Simulation summary

r2SCAN run on SnNbS4 in P3m1, No. 156 finished: density of states within about 0.4 eV of the Fermi energy = 0.313 states/eV per atom
MS2 run on Ga3P2Sb in P3m1, Zn substituting for Ga (next to 4 P), 16.7% Zn finished: density of states within about 0.4 eV of the Fermi energy = 0.160 states/eV per atom
PBEsol run on In5P3Bi2 in I-4m2, No. 119, Si_{In} (site 3 of 3), dopant: Si, 20% finished: density of states within about 0.4 eV of the Fermi energy = 0.140 states/eV per atom
GFN1-xTB (tight binding) run on Nb3S3TeSe2, two-dimensional structure (remark: doubtful: the average over energy may be far from the value at the Fermi level itself, and can even change the other way) finished: density of states within about 0.4 eV of the Fermi energy = 1.075 states/eV per atom
RPBE run on In in I4/mmm finished: density of states within about 0.4 eV of the Fermi energy = 0.479 states/eV per atom
PBEsol run on C14 CaMg2, Sc_{Ca}, 1 of 12 replaced finished: density of states within about 0.4 eV of the Fermi energy = 0.713 states/eV per atom
PBEsol run on W5Mo3 in C2/m, No. 12, Re_{Mo} (next to 4 Mo and 4 W), dopant: Re, 16.7% finished: density of states within about 0.4 eV of the Fermi energy = 0.557 states/eV per atom
PBE run on MgAuGa in P-62m, No. 189, In_{Au} (next to 6 Ga and 3 Mg), dopant: In, 16.7% finished: density of states within about 0.4 eV of the Fermi energy = 0.341 states/eV per atom